- L12 TiPt3, Ir at the Ti position (IrTi), 1 out of 8: vdW-DF3-opt2 (remark: doubtful: it includes the strain energy of another functional's geometry) substitutional energy 4.16 eV
- β-Ti3Au, Li at the Ti position (LiTi), 1 out of 24: r²SCAN+rVV10 (remark: doubtful: it includes the strain energy of another functional's geometry) substitutional energy 1.53 eV
- Zn3Ta2O8 in C2/c, Hg at the Zn position (HgZn) (site 2 of 2), 1 out of 6: r2SCAN substitutional energy 3.12 eV
- NiSi2 in Fm-3m, In substituting for Ni, 1 in 16: MACE-MPA-0 (machine-learned potential) substitutional energy 4.56 eV
- Cr2GaC MAX phase, Ca at the Cr position (CaCr), 1 out of 16: r²SCAN+rVV10 (remark: doubtful) substitutional energy 0.16 eV
- Sc4Ge2O in I4/mmm, Sn at the Ge position (SnGe), 1 out of 10: r2SCAN substitutional energy 0.41 eV
- LaMn2BSi2 in P4/mmm, Ga at the Si position (GaSi), 1 out of 8: r2SCAN substitutional energy 0.13 eV
- NiCo2Ge2 in Pmma, As at the Ge position (AsGe) (9-fold site), 1 out of 12: PET-OMat-S (machine-learned potential) substitutional energy 0.20 eV
- Cd3AsI3 in Pm, Ge substituting for As, 1 in 4: PBEsol (remark: doubtful) substitutional energy 1.52 eV
- Ti3NbGe8 in C222, Hf at the Nb position (HfNb), 1 out of 4: r²SCAN+SOC (remark: doubtful: it includes the strain energy of another functional's geometry) substitutional energy -0.20 eV
- RuO2 in P42/mnm, Rh at the Ru position (RhRu), 1 out of 8: PET-OMat-S (machine-learned potential) substitutional energy 0.47 eV
- Sr2PdZnAl6 in R-3, Si at the Al position (SiAl), 1 out of 24: AM05 (remark: doubtful: it includes the strain energy of another functional's geometry) substitutional energy 0.21 eV
- WSTe in F-43m, Br at the S position (BrS), 1 out of 16: LDA (remark: doubtful: it includes the strain energy of another functional's geometry) substitutional energy 0.71 eV
- chalcopyrite AgGaS2 in I-42d, Cr at the Ag position (CrAg), 1 out of 8: HSE06 (remark: doubtful: it includes the strain energy of another functional's geometry) substitutional energy -0.24 eV
- CoSn2 in I4/mcm, Bi at the Co position (BiCo), 1 out of 8: r2SCAN substitutional energy 2.97 eV
- Li8N2Te in I41md, As at the Te position (AsTe), 1 out of 4: r²SCAN+D3(BJ)-ATM substitutional energy 1.89 eV
- LiLa2FeO6 in R-3, Bi substituting for Li, 1 in 4: r2SCAN (remark: not the ground state; doubtful) substitutional energy 3.41 eV
- ThSi2-type YSi2 in I41/amd, Al at the Si position (AlSi), 1 out of 20: PBEsol substitutional energy 0.03 eV
- CdPtRh2O6 in Cmmm, S at the O position (SO) (2-fold site), 1 out of 24: SevenNet-l3i5 (machine-learned potential) substitutional energy 2.10 eV
- Fe6Co5Pt in P-3m1, Ru at the Fe position (RuFe) (next to 8 Co and 6 Fe), 1 out of 18: PBEsol substitutional energy 0.81 eV
- Ti5Si3 in P63/mcm, Al at the Si position (AlSi), 1 out of 18: LDA (remark: doubtful: it includes the strain energy of another functional's geometry) substitutional energy 1.59 eV
- TaRh4Al5 in P4/mmm, Ge at the Al position (GeAl) (site 1 of 3), 1 out of 20: r²SCAN+rVV10 substitutional energy 1.87 eV
- D019 WIr3 in P63/mmc, As at the W position (AsW), 1 out of 6: PET-MAD-S 1.6 (machine-learned potential) substitutional energy 2.13 eV
- Sr5CaO6 in C2/m, P substituting for O (site 2 of 2), 1 in 24: r2SCAN substitutional energy 6.56 eV
- Li2AgInCl6 in R3, Pb substituting for In, 1 in 4: PBEsol (remark: doubtful) substitutional energy 1.17 eV
- Hf6In5Sb in Cmmm, Tl at the In position (TlIn) (site 2 of 3), 1 out of 15: PBEsol substitutional energy 0.49 eV
- monoclinic As2Se3 in P21/c, Hg substituting for As (site 1 of 2), 1 in 16: optB86b-vdW (remark: doubtful: it includes the strain energy of another functional's geometry) substitutional energy 1.01 eV
- Sr2GeS4 in P21/m, Ca substituting for Sr (site 2 of 2), 1 in 8: LDA (remark: doubtful: it includes the strain energy of another functional's geometry) substitutional energy 0.44 eV
- Na2In2GeSe6 in Cc, Sb substituting for Ge, 1 in 4: TM (remark: doubtful: it includes the strain energy of another functional's geometry) substitutional energy 1.41 eV
- BaCu2O2 in I41/amd, Cs at the Ba position (CsBa), 1 out of 6: PET-OMat-S (machine-learned potential) substitutional energy 2.39 eV
- ZrNbCN in P3m1, Ta at the Zr position (TaZr) (site 3 of 3), 1 out of 12: SevenNet-0 (machine-learned potential) substitutional energy 0.42 eV
- Ba5NbN4F2 in Amm2, P at the N position (PN) (4-fold site), 1 out of 16: PBEsol substitutional energy 0.33 eV